Calculations on hydrogen in an interstitial position paired with vanadium substituting for silicon in 4H-SiC (4H polytype, charge 0, spin 1, on the quasi-cubic site of Si, about Cs symmetry, nucleus: Si with 4 C at 1.84 to 1.93 Å, 2.73 Å from the atom with the most spin, mean of 2 alike) with DD-PBE0 on HSE06 geometries yield a Voronoi atomic spin population ρ of 0.018 electrons. Calculations on the antimony-sulfur pair (Sb_{Si}–S_{Si}) in diamond cubic Si in Fd-3m (charge 0, spin 1/2, about C3v symmetry, nucleus: Si with 4 Si at 2.36 Å, 4.46 Å from the atom with the most spin, mean of 3 alike) with PBEsol on HSE06 geometries (remark: the cell is far too small for this state) yield a Voronoi atomic spin population ρ of 0.003 electrons. With DD-PBE0 on HSE06 geometries, we obtain for the niobium-aluminum pair (Nb_{Sn}–Al_{Sn}) in rutile SnO2 (charge +1, spin 1/2, about Cs symmetry, nucleus: Sn with 6 O at 2.01 to 2.22 Å, 2.22 Å from the atom with the most spin) a Voronoi atomic spin population ρ of -0.006 electrons. Calculations on phosphorus substituting for silicon (P_{Si}) in zircon-type ZrSiO4 (charge -2, spin 1/2, about C1 symmetry, nucleus: O with 1 P at 1.83 Å and 2 Zr at 2.04 to 2.09 Å, 1.83 Å from the atom with the most spin) with r²SCAN on HSE06 geometries (remark: this charge is never the stable one) yield a Voronoi atomic spin population ρ of 0.117 electrons. Calculations on the scandium-scandium pair (Sc_{Hf}–Sc_{Hf}) in monoclinic HfO2 (charge -1, spin 1/2, about C1 symmetry, nucleus: Hf with 7 O at 2.04 to 2.23 Å, 2.21 Å from the atom with the most spin) with hybrid DFT (HSE06) (remark: this charge is never the stable one) yield a Voronoi atomic spin population ρ of -0.012 electrons, a p-orbital spin population in the atom's PAW sphere of -0.001 electrons and a d-orbital spin population in the atom's PAW sphere of -0.012 electrons. With r²SCAN on HSE06 geometries, we obtain for B on C's site next to Ge on C's site in C in Fd-3m (charge 0, spin 1/2, about C3v symmetry, nucleus: C with 1 B at 1.54 Å and 3 C at 1.54 Å, 1.54 Å from the atom with the most spin, mean of 3 alike) a Voronoi atomic spin population ρ of 0.032 electrons. Calculations on the hydrogen-yttrium pair (H_{i}–Y_{La}) in A-La2O3 (charge 0, spin 1/2, about Cs symmetry, nucleus: Y with 7 O at 2.24 to 2.74 Å, part of the defect, 4.8 Å from the atom with the most spin) with DD-PBE0 on HSE06 geometries (remark: this charge is never the stable one) yield a Voronoi atomic spin population ρ of 0.002 electrons. Calculations on Zr on Si's site next to interstitial Na in alpha-quartz SiO2 in P3221 (charge 0, spin 1/2, about C1 symmetry, nucleus: Zr with 4 O at 1.97 to 2.06 Å, part of the defect and with the most spin) with DD-PBE0 on HSE06 geometries (remark: this charge is never the stable one) yield a Voronoi atomic spin population ρ of 0.714 electrons. With DD-PBE0 on HSE06 geometries, we obtain for a substitutional platinum impurity (Pt_{Ge}) in Ge-I (at the measured lattice, charge -1, spin 1/2, about Cs symmetry, nucleus: Ge with 4 Ge at 2.44 to 2.46 Å, 3.87 Å from the atom with the most spin, mean of 2 alike) (remark: sensitive to the k-mesh) a Voronoi atomic spin population ρ of 0.020 electrons. Calculations on W on Hf's site next to a vacancy of O in HfZrO4 in Pc (polar orthorhombic phase, Hf and Zr in alternate (001) planes, charge +1, spin 1/2, on the O site with 2 Hf and 2 Zr at a mean 2.19 Å, about C1 symmetry, nucleus: Hf with 7 O at 2.04 to 2.24 Å, 3.5 Å from the atom with the most spin) with r²SCAN on HSE06 geometries yield a Voronoi atomic spin population ρ of 0.003 electrons. With r²SCAN on HSE06 geometries, we obtain for the zinc-silicon pair (Zn_{Ga}–Si_{Ga}) in monoclinic Ga2O3 (charge +1, spin 1/2, on the Ga site with 4 O at a mean 1.84 Å and the Ga site with 4 O at a mean 1.84 Å, about C1 symmetry, nucleus: Si with 4 O at 1.63 to 1.66 Å, part of the defect, 4.72 Å from the atom with the most spin) a Voronoi atomic spin population ρ of 0.000 electrons. With r²SCAN on HSE06 geometries, we obtain for the vacancy-hafnium pair (Vac_{O}–Hf_{Al}) in corundum (Al2O3) (charge -2, spin 1/2, about C1 symmetry, nucleus: Hf with 5 O at 2.10 to 2.33 Å, part of the defect and with the most spin) a Voronoi atomic spin population ρ of 0.434 electrons. Calculations on the tantalum-strontium pair (Ta_{Zr}–Sr_{Zr}) in monoclinic ZrO2 (charge 0, spin 1/2, about C1 symmetry, nucleus: Sr with 7 O at 2.33 to 2.47 Å, part of the defect, 2.38 Å from the atom with the most spin) with DD-PBE0 on HSE06 geometries (remark: this charge is never the stable one) yield a Voronoi atomic spin population ρ of 0.017 electrons. With hybrid DFT (HSE06), we obtain for Hf on Si's site next to interstitial O in beta-Si3N4 in P63/m (charge -1, spin 1/2, about C1 symmetry, nucleus: Si with 4 N at 1.70 to 1.74 Å, 2.98 Å from the atom with the most spin) (remark: this charge is never the stable one) a Voronoi atomic spin population ρ of 0.008 electrons, a PAW-sphere s spin population of the atom of -0.002 electrons, a p-orbital spin population in the atom's PAW sphere of -0.002 electrons and a d-orbital spin population in the atom's PAW sphere of 0.007 electrons. With hybrid DFT (HSE06), we obtain for the fluorine-fluorine pair (F_{O}–F_{O}) in cubic Y2O3 in Ia-3 (charge -1, spin 1/2, about C1 symmetry, nucleus: Y with 6 O at 2.25 to 2.37 Å, 3.65 Å from the atom with the most spin) a Voronoi atomic spin population ρ of 0.131 electrons, a PAW-sphere s spin population of the atom of 0.005 electrons, a p-orbital spin population in the atom's PAW sphere of 0.022 electrons, a d-orbital spin population in the atom's PAW sphere of 0.063 electrons and a f-projected spin magnetization within the atom's PAW sphere of 0.004 electrons.